Computed values

r2SCAN-D4/SMD//B3LYP-D4 with no outer waters run on aqueous conversion of [Sr(NH2OH)(H2O)7]²⁺ (dodecahedral, singlet, ligand bound by 1 amine N, protonated at O on N) to [Sr(NH2OH)(H2O)6]²⁺ (capped octahedral, singlet, ligand bound by 1 amine N, protonated at O on N), balanced by liquid water; ligand, in any protonation state: hydroxylamine (remark: not checked against measurements) finished: standard Gibbs energy change at 25 °C = 19.0 kJ/mol
r2SCAN run on cobalt disilicide (CoSi2) (Fm-3m, no. 225), suspended (100)-oriented film, 1.24 nm in thickness,, 9 atomic layers, both faces Si-terminated, with 7.1 Cl atoms/nm² adsorbed in an ordered layer on the top face (remark: not checked against measurements) finished: adsorption energy per Cl atom (against ½ Cl2, negative if bound, without zero-point energy) = -2.23 eV
transition-state theory with Eckart tunneling on ωB97M-V//ωB97X-D3(BJ) run on the gas-phase reaction Hf(CH3O)(MeCp)2(CH3) + B(OH)(OSiH3)2 → Hf(OB(OSiH3)2)(MeCp)2(CH3) + CH3OH, second reactant: a molecular model of boron's hydroxyl; surface modeled: silica (remark: not checked against measurements; overstated, as the saddle lies below the reactants) finished: log10 of the rate constant in cm³ molecule⁻¹ s⁻¹ (100 °C, high-pressure limit) = -16.7, log10 of the rate constant in cm³ molecule⁻¹ s⁻¹ (200 °C, high-pressure limit) = -16.9, log10 of the rate constant in cm³ molecule⁻¹ s⁻¹ (300 °C, high-pressure limit) = -17.0, log10 of the rate constant in cm³ molecule⁻¹ s⁻¹ (400 °C, high-pressure limit) = -17.1
RPBE run on Cl substituting for Ru at the coincidence interface of RuAl(110) with Si-terminated 3C-SiC(111), one solute atom per 1.64 nm², matched at 13:20 surface cells, rotated by 16.1°, SiC strained by 0.8% and -1.3% (remark: not checked against measurements; an idealized interface, with no sites tried inside the SiC) finished: segregation energy from a substitutional site in bulk RuAl (negative if bound) (most stable site) = -1.76 eV
B2GP-PLYP-D3(BJ)//ωB97X-D3(BJ) run on the gas-phase dissociative electron attachment e⁻ + MoCl4(NEtMe) → MoCl3(NEtMe)⁻ + Cl (remark: not checked against measurements) finished: thermochemical threshold energy at 0 K = 0.51 eV
PBE0-D3(BJ) run on gas-phase reaction La(iBu)3 → LaH(iBu)2 + Me2C=CH2 finished: magnitude of the transition state's imaginary frequency = 342 cm-1, C-H distance in the transition state (breaking bond) = 2.063 Å, La-C distance in the transition state (breaking bond) = 2.736 Å, La-H distance in the transition state (forming bond) = 2.135 Å
HSE06-D3(BJ)//r2SCAN+rVV10 run on hydrogen-terminated silicon (111) with one Si-H bond per top-layer atom, etch step (*Si)3Si• + SF6(g) → (*Si)3SiF + SF5(g) (the dangling bond taking F from SF6), 1.15 nm² cell (remark: this method missed its lab check on barriers; semilocal DFT tends to lower or remove radicals' barriers) finished: activation barrier (from the adsorbed state) = 0.52 eV, transition-state energy (relative to the separated reactants) = 0.33 eV, reverse barrier (from the adsorbed products) = 1.93 eV, overall barrier (largest rise from any state to a later one, desorption included) = 0.52 eV
optB88-vdW//rev-vdW-DF2 run on the reaction Al(CH3CH(CH2)CH3)2* → Al(CH3CH(CH2)CH3)* + CH3CH(CH2)CH3* on Al/Sc-terminated Al3Sc(111) (remark: this method puts whole depositions too far uphill) finished: reaction energy (each species adsorbed separately) = 0.16 eV
r2SCAN run on InGaZnO4 (amorphous), Ga atom (bonded to 4 O; 3.31 Å from the defect) at an O vacancy (charge +2; the missing O was bonded to 1 In, 1 Ga and 1 Zn; nearest metals Ga at 2.3 Å, In at 2.5 Å, Zn at 2.7 Å, Ga at 2.7 Å and Ga at 3.2 Å) (remark: such values missed their lab check; a learned potential made the glass) finished: quadrupole coupling C_Q of ⁷¹Ga = 25.1 MHz, field-gradient asymmetry η = 0.48
r2SCAN+rVV10 run on C2H4 on dried a-SiO2, free OH density 1.4 × 10¹⁴ cm⁻², with strained, exposed Si, coverage 0.69 per nm², intact (remark: one small patch, and a learned potential made the glass; the surface is metastable, as it has a lower form; at best metastable, as a reacted form is lower in r2SCAN+rVV10) finished: shortest nonbonded distance from adsorbate C to surface H = 2.28 Å, largest change in C-C bond length on adsorption = 0.003 Å, largest change in C-H bond length on adsorption = 0.002 Å
r2SCAN on HSE06 geometries run on α-Al2O3 (R-3c), C on Al's site next to a vacancy of Al, charge 0, spin 1, about C1 symmetry, nucleus: O with 4 Al at 1.85 to 2.07 Å, 2.45 Å from the atom with the most spin (remark: the ground state is unsure) finished: net spin on the atom (in its Voronoi cell) = 0.148 electrons
HSE06 run on dangling bond on an N atom bonded to two Ga atoms and one Al atom close to the Al0.25Ga0.75N(0001)/Al2O3 interface, 1.1 Å into the Al0.25Ga0.75N from interface 2, the N face, (000-1), of Al0.25Ga0.75N against Al2O3, total charge 0, reaction: N-H + H′2 → N-H′ + HH′ (remark: one path at one site in one model; not checked against measurements) finished: energy of the initial state relative to the neutral passivated site alone and H2 in the gas = 1.45 eV, energy of the transition state relative to the neutral passivated site alone and H2 in the gas = 4.14 eV, energy of the final state relative to the neutral passivated site alone and H2 in the gas = 1.45 eV
HSE06 on r2SCAN+rVV10 geometries run on 4-layer stack of BN in Ab Bc Cb Bc stacking, sites lettered from the bottom, anions in capitals (remark: not checked against measurements) finished: share of the conduction band minimum on layer 1 from the bottom = 10 %, share of the conduction band minimum on layer 2 from the bottom = 33 %, share of the conduction band minimum on layer 3 from the bottom = 43 %, share of the conduction band minimum on layer 4 from the bottom = 14 %
HSE06 ΔSCF on r2SCAN geometries run on monoclinic hafnium oxide (P21/c, no. 14), interstitial B (B_i), charge +1, atom: Hf with 7 O at 2.04 to 2.19 Å and 1 B at 2.57 Å, 2.6 Å from the defect (remark: such values missed their lab check, which had only other elements; the frozen core may make Hf's shifts 10 to 20% too large) finished: core-level Hf 4f binding-energy shift (relative to the perfect crystal) = 0.43 eV
HSE06 run on gallium arsenide (GaAs), vacancy–O defect pair (Va_Ga–O_As), charge 0, spin 1, about Cs symmetry, nucleus: As with 4 Ga at 2.45 to 2.48 Å, 4.11 Å from the atom with the most spin, mean of 2 alike finished: quadrupole coupling eQVzz/h of ⁷⁵As = 16.8 MHz, field-gradient asymmetry η = 0.35, net spin on the atom (in its Voronoi cell) = 0.042 electrons, net s spin on the atom (in its PAW sphere) = 0.001 electrons, net p spin on the atom (in its PAW sphere) = 0.025 electrons
DD-RSH-CAM run on cubic lanthanum oxide (Ia-3, no. 206), interstitial H (H_i) (remark: this charge state isn't settled) finished: distance from the H atom to its nearest neighbour, O (charge +1) = 0.96 Å, distance from the H atom to its nearest neighbour, La (charge -1) = 2.44 Å
ωB97M-V/C-PCM//B3LYP-D4 run on Hf–N bond cleavage in Hf(OH)3-NHHf(OH)3 (a cluster model of an oxidized hafnium nitride surface) by HF in aqueous solution, 3 further explicit waters, etchant at 1 mol/L, a path on which the metal first binds the new group (remark: this method missed its lab check; the change with temperature is unreliable; rough, as its top isn't a saddle; the metal has fewer neighbors than in many solids, so may react far more easily than its film; the metal may hold too few waters; ωB97M-V's barriers on metals are below measured ones; forms with a further bridge, which can be much lower, were left out) finished: log10 of the Eyring rate per bond in s⁻¹ (80 °C, 1 mol/L of etchant) = 5.6
r2SCAN+rVV10 run on S-substituted rutile TiO2 (1 S_O per 8-f.u. cell), stress-free, space group Cm, the ideal rutile cell's axes a ≤ b (remark: this method missed its lab check; the cell is polar, so this may be a frozen ferroelectric's response; undoped rutile TiO2 comes out much too soft) finished: soft-mode frequency along a = 92 cm-1, soft-mode frequency along b = 76 cm-1, soft-mode frequency along c = 118 cm-1, soft-mode share of the ionic permittivity along a = 0.21, soft-mode share of the ionic permittivity along b = 0.11, soft-mode share of the ionic permittivity along c = 0.14
ωB97X-D3(BJ) run on gaseous thiophene finished: C-H bond length = 1.082 Å, shortest C-C bond length = 1.362 Å, longest C-C bond length = 1.426 Å, C-S bond length = 1.709 Å
r2SCAN+rVV10 run on the (110) surface of tetragonal (P42/nmc) ZrO2, indexed on the primitive cell, bare, lowest termination found (remark: not checked against measurements) finished: surface energy = 1.98 J/m²
harmonic transition-state theory on r2SCAN+rVV10//rev-vdW-DF2 run on H transfer to the surface, BH2OC(CF3)(CHC(CF3)(O))* → BHOC(CF3)(CHC(CF3)(O))* + H*, on Ir(111) (remark: the same calculation in rev-vdW-DF2 missed its lab check on barriers; the saddle has no imaginary mode on a rigid slab; the barrier may be too low, as DFT didn't follow the whole path; the barrier may be far too high, as the path may not begin at the reactant's lowest pose) finished: log10 of the backward rate constant in s⁻¹ (300 °C, per site at unit coverages) = 5.6, log10 of the reaction probability per collision from the gas (300 °C) = 0.0
r2SCAN+rVV10 run on single Ta atom on freestanding monolayer h-BN with one N vacancy (remark: this method missed its lab check; a lower state that displaces an atom of the sheet isn't counted) finished: binding energy (at its deepest site, against the free atom, positive if bound) = 4.88 eV, energy relative to bulk Ta (at its deepest site) = 3.43 eV, energy relative to an adatom on the pristine sheet (at its deepest site) = -4.07 eV
transition-state theory on rev-vdW-DF2//r2SCAN+rVV10 run on NH2/NH-terminated amorphous Si3N4 (4.3 NH2/nm², 4.3 NH/nm²), reaction N-H* + Ru(EtCp)(NC4H4) → N-Ru(EtCp)* + pyrrole (Ru(EtCp)(NC4H4) = (ethylcyclopentadienyl)(pyrrolyl)ruthenium) at a full inhibitor layer of acetic acid (bound by AcOH + NH2* → C2H3O2* + NH3; 4.3 per nm²), 1.16 nm² cell, gas at 10 Pa (remark: not checked against measurements; its edge-sharing tetrahedra may be unusually reactive; one patch of a glass that a learned potential made; the slab has a lower form; with estimated vibrations) finished: Arrhenius activation energy of the reaction from the adsorbed state (250 °C) = 2.19 eV, log10 of the rate constant of the reaction from the adsorbed state in s⁻¹ (250 °C) = -8.9, log10 of the reverse rate constant in s⁻¹ (250 °C) = 7.5, Arrhenius activation energy of desorption of the gaseous product (250 °C) = 0.89 eV, log10 of the rate constant of desorption of the gaseous product in s⁻¹ (250 °C) = 10.1, log10 of the reaction probability per collision (250 °C) = -20.7
r2SCAN + Boltzmann transport with a constant mean free path run on Hf3Cu4Ge2 (P-62m, no. 189), r2SCAN structure (remark: this method missed its lab check) finished: apparent carrier density from the size of the mean Hall coefficient at 295 K = 1.43 ×10²² cm⁻³, Hall mobility at 295 K per nm of mean free path = 1.51 cm²/(V s)
harmonic transition-state theory on r2SCAN+rVV10//rev-vdW-DF2 run on reaction Mo(CH2CHCH2)Cp(CO)* → MoCp(CO)* + CH2CHCH2* on Mo(110) (remark: the same calculation in rev-vdW-DF2 missed its lab check on barriers) finished: log10 of the forward rate constant in s⁻¹ (200 °C) = 9.9, log10 of the forward rate constant in s⁻¹ (300 °C) = 10.4, log10 of the forward rate constant in s⁻¹ (400 °C) = 10.9
r2SCAN + Boltzmann transport with a constant mean free path run on Pt5P2 (C2/c), r2SCAN structure, axes b < c < a (remark: this method missed its lab check; the bands' parts of the mean Hall coefficient nearly cancel, so unequal scattering could change even its sign) finished: apparent carrier density from the size of the mean Hall coefficient at 295 K = 10.4 ×10²² cm⁻³, Hall mobility at 295 K per nm of mean free path = 0.338 cm²/(V s)
r2SCAN+rVV10 run on AlN(0001), with NH2 on three in four of the top Al atoms and NH3 on the rest, after replacing 1.0 NH2 per nm² by F, 1.00 nm² cell (remark: from a provisional projection; the polar slab has an unscreened field) finished: mean ICOHP of the intact back bonds to N before the modification (surface Al bonded to 1 F of the added atoms) = -5.55 eV, mean ICOHP of the intact back bonds to N after the modification (surface Al bonded to 1 F of the added atoms) = -5.77 eV
LDA run on Hf-doped wurtzite GaN with Hf on 6.25% of cation sites and charge-compensating vacancies on 2.08% of cation sites, stress-free, one quasi-random Ga44Hf3N48 cell (remark: the same calculation in r2SCAN+rVV10 missed its lab check) finished: optical permittivity perpendicular to c = 5.82, optical permittivity along c = 6.00
scalar-relativistic ωB97M-V run on free pair of neutral vanadium and rhenium atoms, lowest electronic state found, head-on collision, by centre-of-mass energy (remark: not checked against measurements) finished: distance of closest approach (at 300 eV) = 0.838 Å, distance of closest approach (at 1000 eV) = 0.629 Å, distance of closest approach (at 3000 eV) = 0.4521 Å
r2SCAN+rVV10//rev-vdW-DF2 run on reaction SiHI2* → SiHI* + I* on Si-terminated ZrSi2(021) (axes c < a < b) (remark: not checked against measurements) finished: reaction energy (each species adsorbed separately) = -1.00 eV
binary-encounter-Bethe (BEB) theory on Hartree-Fock orbitals with an ωB97M-V threshold run on gaseous Nb(OEt)3, name: triethoxoniobium (remark: not checked against measurements; Hartree-Fock's electronic state may differ from DFT's) finished: total electron-impact ionization cross section at 50 eV = 24.0 Å², total electron-impact ionization cross section at 70 eV = 25.7 Å², total electron-impact ionization cross section at 100 eV = 25.4 Å², total electron-impact ionization cross section at 200 eV = 20.6 Å², total electron-impact ionization cross section at 500 eV = 12.3 Å², total electron-impact ionization cross section at 1000 eV = 7.50 Å²
ωB97M-V//ωB97X-D3(BJ) run on the gas-phase dissociative ionization e⁻ + GaH2Br → GaHBr⁺ + H + 2 e⁻ (remark: not checked against measurements) finished: thermochemical threshold energy at 0 K = 10.65 eV